First-principles data

hexagonal Ni2Ge (space group P63/mmc, #194), Co-for-Ni substitution (14-fold site), substituted fraction x = 1/24 by vdW-DF-cx (remark: doubtful: it includes the strain energy of another functional's geometry) => substitution energy 0.2 eV
rhombohedral Ti4WAl2C3 (space group R3m, #160), neutral Ti vacancy (site 3 of 4), 40 atoms per supercell by hybrid DFT (HSE06) => density of states N(E) averaged over approximately EF ± 0.4 eV 0.353 states/eV per atom
orthorhombic SrCaMgPSb (space group Cmc21, #36) by hybrid DFT (HSE06) => mean atomic volume 29 Å³ per atom
NaMgCuF6 (space group P312), (11-20) surface, 5.1 Å film by DFT (r2SCAN) (remark: doubtful: the run may have ended in a false, metastable or unconverged electronic or spin state) => E_vac − E_VBM 8.5 eV
tetragonal Ta3Nb4 (space group I4/mmm, #139) by DFT-PBEsol => density of states N(E) averaged over approximately EF ± 0.4 eV 1.373 states/eV per atom
orthorhombic Zr2Ir3Ni3 (space group Pmmm, #47), Fe-for-Ir substitution (site 3 of 3), dopant: Fe, 8.33% by DFT (r2SCAN) => density of states N(E) averaged over approximately EF ± 0.4 eV 0.554 states/eV per atom, spin polarization near the Fermi level -21.59 %, cell spin magnetic moment 8.578 μ_B, highest spin magnetic moment among all atomic sites 2.796 μ_B
triclinic Zr6B2CS3 (space group P-1, #2), neutral antisite C on the B sublattice, 36 atoms per supercell by r2SCAN+SOC => density of states N(E) averaged over approximately EF ± 0.4 eV 0.309 states/eV per atom
ZnSe (space group R3m), (11-20) surface, 8.0 Å film by DFT (r2SCAN) => surface formation energy 0.4 J m-2 [lab value: ZnSe (F-43m): surface energy = 0.6 J/m² ((110) face, fracture energy, fracture experiments)]